Computed values

Task: estimate the MS2 result for tetragonal Pb₂ZrSnO₆ (P4/mmm) (remark: doubtful: it includes the strain energy of another functional's geometry).
Answer: formation energy -2.1 eV per atom